First-principles data

[DFT-PBEsol] GaAlS3 (space group P-1), neutral missing Ga atom, 30-atom simulation cell, with respect to the elemental phases (remark: doubtful: it includes the strain energy of another functional's geometry): E_form = 3.86 eV
[PET-OMat-S (machine-learned potential)] InN (space group F-43m), (110) surface, 14.3 Å film: surface formation energy = 1.31 J/m2
[DFT-r2SCAN] Y7ScIn4N12 (space group I4/mmm): average electron effective mass = 0.12 m₀
[DFT-PBEsol] gallium mononitride (GaN), (001)-cut slab, ≈8 Å thick, Ga → Al substitution at the outermost Ga sites: E_vac − E_CBM = 2.71 eV
[DFT-r2SCAN] silicon(IV) oxide (SiO2) (space group P2_13), neutral missing O atom (site 2 of 2), supercell of 24 atoms: mean outward NN displacement Δr around the defect = -0.358 Å
[DFT-PBEsol] MgCd3Zn2O6 (space group Cm): volumetric mass density = 7.090 g cm⁻³, mean nearest-neighbour distance = 2.130 Å, lattice parameter a = 10.05 Å, unit-cell edge length b = 4.525 Å, cell length c = 6.328 Å, angle β between the conventional lattice vectors a and c = 106.8 degrees
[DFT-r2SCAN] CeLaTe6 (space group Amm2) (remark: doubtful): density of states within about 0.2 eV of the Fermi energy = 0.342 states/eV per atom, spin polarization near the Fermi level = 43.69 %
[PET-OMat-S (machine-learned potential)] CuPt-type InGaAs2(11-20) surface, 10.6 Å thick layer: surface formation energy = 0.45 J/m2
[optB88-vdW] PdSeS(010) surface (space group Pca2_1), 11.4 Å thick layer (remark: doubtful: it includes the strain energy of another functional's geometry): surface formation energy = 0.85 J/m2
[DFT-r2SCAN] MoFe2B4 (space group Immm): net magnetization = 0.29 μ_B/atom
[HSE06@PBE] ferroelectric orthorhombic hafnium(IV) oxide: computed largest spacing between adjacent energy levels near the Fermi level = 6.213 eV, computed energy gap between occupied and unoccupied states = 6.213 eV [experiment: HfO2 (amorphous): band gap = 5.7 eV (electron energy loss spectroscopy)]
[PBE+D3(BJ)] CaCl2-type calcium dibromide(001) surface (space group Pnnm), 8.6 Å thick layer: E_vac − E_CBM = 2.25 eV